{"compound": "MoO4Pr", "space_group": "C2/c", "method": "HSE06 hybrid DFT", "remark": "4f levels left out", "theoretical VBM–CBM gap [eV]": 1.36}
{"compound": "AgS2Yb", "space_group": "I4_1/amd", "method": "r2SCAN+rVV10", "theoretical VBM–CBM gap [eV]": 0.00}